YAlO3 (Pnma) by vdW-DF-cx → C13 132 GPa